formula, theory, remark, "distance from the H atom to its nearest neighbour, Se (charge -1) [Å]", Bader charge of the H atom (charge -1) [e]
Ti on W's site beside an adatom of H in free-standing monolayer 2H-WSe2, HSE06 hybrid DFT, "the same atoms are lower as another defect; such sites, shapes and spins missed their lab check", 1.64, -0.07